| crystal | case | method | remark | initial-state chemical shift of the O 1s binding energy from its mean in the defect-free film [eV] | ΔE_B(O 1s, initial state) with respect to the same site in the defect-free cell [eV] |
|---|---|---|---|---|---|
| non-crystalline InGaZnO4 formed by cooling at 3 kelvin per picosecond | O atom (bonded to 1 In, 2 Ga and 1 Zn; 3.18 Å from the defect) at interstitial H (charge +1; as a hydroxyl; nearest metals Zn at 2.3 Å, In at 2.7 Å, In at 2.7 Å, In at 2.8 Å and Zn at 3.0 Å) | r2SCAN | not checked against measurements; a learned potential made the glass; without the cell's charged background, about 0.2 eV higher per unit of positive charge; with the core hole its sign may differ | 0.14 | -0.01 |